Simulation summary

Task: estimate the DFT (r2SCAN) result for tetragonal Hf$_{5}$NbZn$_{4}$ (space group P4/mmm).
Answer: mean Bader basin volume V$_{Bader}$ of Hf 17.0 Å3, mean Bader basin volume V$_{Bader}$ of Nb 21.3 Å3 and mean Bader basin volume V$_{Bader}$ of Zn 19.0 Å3

Q: What does DFT (r2SCAN) give for orthorhombic DyMoC$_{2}$ (space group Pnma)?
A: The mean Bader basin volume V$_{Bader}$ of Dy is 13.8 Å3, the mean Bader basin volume V$_{Bader}$ of Mo is 12.5 Å3 and the mean Bader basin volume V$_{Bader}$ of C is 12.8 Å3.

Q: What does r2SCAN+U give for monoclinic Fe$_{3}$O$_{2}$F$_{4}$ (space group C2/m)?
A: The mean Bader basin volume V$_{Bader}$ of Fe is 8.3 Å3, the mean Bader basin volume V$_{Bader}$ of O is 13.5 Å3 and the mean Bader basin volume V$_{Bader}$ of F is 12.6 Å3.

Q: What does r2SCAN+U give for trigonal RaNiOsO$_{6}$ (space group P312)?
A: The mean Bader basin volume V$_{Bader}$ of Ra is 29.5 Å3, the mean Bader basin volume V$_{Bader}$ of Ni is 8.7 Å3, the mean Bader basin volume V$_{Bader}$ of Os is 9.1 Å3 and the mean Bader basin volume V$_{Bader}$ of O is 14.9 Å3.

Task: estimate the DFT (r2SCAN) result for cubic Yb$_{4}$MgPd (space group F$\bar{4}$3m).
Answer: mean Bader basin volume V$_{Bader}$ of Yb 25.3 Å3, mean Bader basin volume V$_{Bader}$ of Mg 34.1 Å3 and mean Bader basin volume V$_{Bader}$ of Pd 36.2 Å3

Task: estimate the DFT (r2SCAN) result for hexagonal ErPdTl (space group P$\bar{6}$2m).
Answer: mean Bader basin volume V$_{Bader}$ of Er 16.3 Å3, mean Bader basin volume V$_{Bader}$ of Pd 22.9 Å3 and mean Bader basin volume V$_{Bader}$ of Tl 25.2 Å3

Task: estimate the DFT (r2SCAN) result for trigonal AgMoSbO$_{6}$ (space group P$\bar{3}$1c).
Answer: mean Bader basin volume V$_{Bader}$ of Ag 18.3 Å3, mean Bader basin volume V$_{Bader}$ of Mo 8.7 Å3, mean Bader basin volume V$_{Bader}$ of Sb 9.2 Å3 and mean Bader basin volume V$_{Bader}$ of O 13.8 Å3

Task: estimate the r2SCAN+U result for orthorhombic BaNd$_{2}$NiO$_{5}$ (space group Immm).
Answer: mean Bader basin volume V$_{Bader}$ of Ba 24.0 Å3, mean Bader basin volume V$_{Bader}$ of Nd 16.3 Å3, mean Bader basin volume V$_{Bader}$ of Ni 8.8 Å3 and mean Bader basin volume V$_{Bader}$ of O 13.7 Å3

Q: What does DFT (r2SCAN) give for hexagonal SrMgZn (space group P$\bar{6}$2m)?
A: The mean Bader basin volume V$_{Bader}$ of Sr is 22.1 Å3, the mean Bader basin volume V$_{Bader}$ of Mg is 17.1 Å3 and the mean Bader basin volume V$_{Bader}$ of Zn is 44.1 Å3.

Q: What does DFT (r2SCAN) give for orthorhombic HfO$_{2}$ (hafnium(IV) oxide) (space group P2$_{1}$2$_{1}$2)?
A: The mean Bader basin volume V$_{Bader}$ of Hf is 9.7 Å3 and the mean Bader basin volume V$_{Bader}$ of O is 11.4 Å3.

Q: What does r2SCAN+rVV10 give for BaCa2BiAs (space group P4mm)?
A: The mean Bader basin volume V$_{Bader}$ of Ba is 34.5 Å3, the mean Bader basin volume V$_{Bader}$ of Ca is 17.1 Å3, the mean Bader basin volume V$_{Bader}$ of Bi is 73.7 Å3 and the mean Bader basin volume V$_{Bader}$ of As is 57.1 Å3.

Q: What does DFT (r2SCAN) give for monoclinic Zr$_{4}$Ti$_{2}$Ga$_{3}$C$_{3}$ (space group C2/c)?
A: The mean Bader basin volume V$_{Bader}$ of Zr is 13.9 Å3, the mean Bader basin volume V$_{Bader}$ of Ti is 9.8 Å3, the mean Bader basin volume V$_{Bader}$ of Ga is 23.6 Å3 and the mean Bader basin volume V$_{Bader}$ of C is 14.2 Å3.

Q: What does DFT (r2SCAN) give for orthorhombic BiScO$_{4}$ (space group Cmmm)?
A: The mean Bader basin volume V$_{Bader}$ of Bi is 12.6 Å3, the mean Bader basin volume V$_{Bader}$ of Sc is 8.5 Å3 and the mean Bader basin volume V$_{Bader}$ of O is 14.0 Å3.

Task: estimate the DFT (r2SCAN) result for ErAg2In (space group Fm-3m).
Answer: mean Bader basin volume V$_{Bader}$ of Er 15.9 Å3, mean Bader basin volume V$_{Bader}$ of Ag 22.0 Å3 and mean Bader basin volume V$_{Bader}$ of In 21.9 Å3

Q: What does DFT (r2SCAN) give for Fr2(NH3)H2 (space group Cm)?
A: The mean Bader basin volume V$_{Bader}$ of Fr is 46.4 Å3, the mean Bader basin volume V$_{Bader}$ of N is 20.2 Å3 and the mean Bader basin volume V$_{Bader}$ of H is 10.5 Å3.

Task: estimate the r2SCAN+rVV10 result for Ba4Sb2O (space group I4mm).
Answer: mean Bader basin volume V$_{Bader}$ of Ba 29.5 Å3, mean Bader basin volume V$_{Bader}$ of Sb 58.5 Å3 and mean Bader basin volume V$_{Bader}$ of O 17.1 Å3

Q: What does r2SCAN+rVV10 give for tetragonal Sr$_{2}$Pd$_{4}$AgBi$_{3}$ (space group P$\bar{4}$m2)?
A: The mean Bader basin volume V$_{Bader}$ of Sr is 20.2 Å3, the mean Bader basin volume V$_{Bader}$ of Pd is 23.3 Å3, the mean Bader basin volume V$_{Bader}$ of Ag is 22.0 Å3 and the mean Bader basin volume V$_{Bader}$ of Bi is 28.2 Å3.

Q: What does r2SCAN+U give for rhombohedral FeVF$_{6}$ (space group R$\bar{3}$)?
A: The mean Bader basin volume V$_{Bader}$ of Fe is 7.3 Å3, the mean Bader basin volume V$_{Bader}$ of V is 7.6 Å3 and the mean Bader basin volume V$_{Bader}$ of F is 14.2 Å3.

Task: estimate the DFT (r2SCAN) result for V7W (space group R-3m).
Answer: mean Bader basin volume V$_{Bader}$ of V 12.7 Å3 and mean Bader basin volume V$_{Bader}$ of W 20.5 Å3

Task: estimate the DFT (r2SCAN) result for tetragonal SrYAu$_{2}$ (space group P4/mmm).
Answer: mean Bader basin volume V$_{Bader}$ of Sr 20.0 Å3, mean Bader basin volume V$_{Bader}$ of Y 15.4 Å3 and mean Bader basin volume V$_{Bader}$ of Au 33.0 Å3

Task: estimate the r2SCAN+rVV10 result for monoclinic C$_{6}$H$_{14}$N$_{8}$O$_{10}$S (space group C2/c).
Answer: mean Bader basin volume V$_{Bader}$ of C 5.0 Å3, mean Bader basin volume V$_{Bader}$ of H 1.9 Å3, mean Bader basin volume V$_{Bader}$ of O 16.5 Å3, mean Bader basin volume V$_{Bader}$ of N 13.9 Å3 and mean Bader basin volume V$_{Bader}$ of S 3.5 Å3

Task: estimate the DFT (r2SCAN) result for rhombohedral La$_{2}$Cu$_{2}$Zn$_{15}$ (space group R$\bar{3}$m).
Answer: mean Bader basin volume V$_{Bader}$ of La 22.2 Å3, mean Bader basin volume V$_{Bader}$ of Cu 14.7 Å3 and mean Bader basin volume V$_{Bader}$ of Zn 15.4 Å3

Task: estimate the DFT (r2SCAN) result for orthorhombic NiZnSi (space group Pnma).
Answer: mean Bader basin volume V$_{Bader}$ of Ni 12.8 Å3, mean Bader basin volume V$_{Bader}$ of Zn 11.8 Å3 and mean Bader basin volume V$_{Bader}$ of Si 13.1 Å3

Q: What does r2SCAN+rVV10 give for C7H11ClCuN2O (space group P-1)?
A: The mean Bader basin volume V$_{Bader}$ of N is 10.7 Å3, the mean Bader basin volume V$_{Bader}$ of H is 6.2 Å3, the mean Bader basin volume V$_{Bader}$ of Cu is 13.6 Å3, the mean Bader basin volume V$_{Bader}$ of C is 9.2 Å3, the mean Bader basin volume V$_{Bader}$ of O is 12.7 Å3 and the mean Bader basin volume V$_{Bader}$ of Cl is 30.9 Å3.